Simulation summary

the transition state for diffusion of C into the Al/Ru-terminated RuAl(110) surface, 1.3 C atoms/nm², between its most stable site up to 2.15 Å deep and that 2.15 to 4.3 Å deep by rev-vdW-DF2 → frequency ν of the softer of the two C vibrations perpendicular to the diffusion path, host held fixed 435 cm-1, vibrational wavenumber of C in the frozen host (upper of two modes normal to the path) 924 cm-1
subsurface interstitial C under the Al-terminated Al3Ti(110) surface, 1.4 C atoms/nm², most stable site 2.15 to 5 Å deep by rev-vdW-DF2 → lowest of the three vibrational frequencies of C (host atoms fixed) 402 cm-1, middle of three vibrational eigenfrequencies with only the C atom free to move 663 cm-1, frozen-host frequency of the hardest of the three vibrational modes of the carbon atom 670 cm-1